DFT results

Calculations on B1 SiC (+1% biaxial strain in the (001) plane) with GFN1-xTB (tight binding) yield a frequency of the lowest Γ-point optical mode (negative values denote imaginary frequencies) of 226.0 cm⁻¹.